DFT results

r2SCAN+rVV10 run on Cd2SSe in Pmmn, (001) surface, 7.8 Å film finished: CBM depth below vacuum = 4.90 eV
mBEEF run on ordered Sc0.5Al0.5N in P3m1, #156, (11-20)-oriented surface, thickness t = 5.0 Å finished: CBM depth below vacuum = 2.43 eV
mTASK run on Tl2S2Te in Cmc21, #36, (110)-oriented surface, thickness t = 5.9 Å finished: CBM depth below vacuum = 1.66 eV
PBEsol run on PbLaSbO6 in P312, #149, (11-20)-oriented surface, thickness t = 10.9 Å finished: CBM depth below vacuum = 5.18 eV
rev-vdW-DF2 run on NbOBr2 in P-1, #2, two-dimensional (2D) nanosheet, thickness 1 layer finished: CBM depth below vacuum = 5.10 eV
TM run on Cd6S2Se3Te in P31m, (10-10) surface, 19.3 Å film finished: CBM depth below vacuum = 4.36 eV
r2SCAN+rVV10 run on SnInTe in R-3m, #166, two-dimensional (2D) nanosheet, N = 2 layers finished: CBM depth below vacuum = 4.46 eV
PBEsol run on BaGeAs2 in I-42d, #122, (110)-oriented surface, thickness t = 15.8 Å finished: CBM depth below vacuum = 3.33 eV
HISS run on WMo2S3Te3 in Cm, sheet, 1 layer (remark: doubtful) finished: CBM depth below vacuum = 4.86 eV
PBEsol+U run on VPO5, two-dimensional (2D) nanosheet finished: CBM depth below vacuum = 5.59 eV
LDA run on ordered HgSe0.2Te0.8 in I-4, #82, (100)-oriented surface, thickness t = 5.1 Å finished: CBM depth below vacuum = 3.63 eV
r²SCAN run on RbKAuAs in Ama2, (110) surface, 4.9 Å film finished: CBM depth below vacuum = 2.05 eV